Computed values

formula  case  theory  remark  average initial-state O 1s core-level binding energy shift relative to the same atoms in the defect-free structure [eV]
amorphous In-Ga-Zn oxide (In:Ga:Zn = 4:1:1)  12 O atoms (those within 4 Å of the defect) at an O vacancy (charge +2; the missing O was bonded to 3 In; nearest metals In at 2.3 Å, In at 2.4 Å, In at 2.8 Å, In at 3.6 Å and In at 3.6 Å)  r2SCAN  not checked against measurements; a learned potential made the glass; includes a lasting rearrangement of the glass; without the cell's charged background, about 0.2 eV higher per unit of positive charge  0.35
amorphous In-Ga mixed oxide with a molar In-to-Ga ratio of 3:1  11 non-hydroxyl O atoms (those within 4 Å of the defect) at interstitial H (charge -1; as a hydroxyl; nearest metals In at 2.4 Å, In at 2.6 Å, In at 2.8 Å, In at 2.8 Å and In at 3.5 Å)  r2SCAN  not checked against measurements; a learned potential made the glass; it may ionize in a larger cell; metals trap two of the electrons, and in HSE06 such forms are almost never as stable as charge +1; includes a lasting rearrangement of the glass; without the cell's charged background, about 0.2 eV higher per unit of positive charge  -0.11